{"compound": "yttrium zirconium nitride Y5ZrN6", "space_group": "C2/m", "method": "SevenNet-0 (machine-learned potential)", "remark": "without LO-TO splitting", "highest Γ-point phonon frequency [1/cm]": 458}
{"compound": "V-W compound V3W5", "space_group": "P4/mmm", "system": "(1 1 0) face, 8.7-Å-thick slab", "method": "MACE-MPA-0 (machine-learned potential)", "E_surf [J/m^2]": 3.07}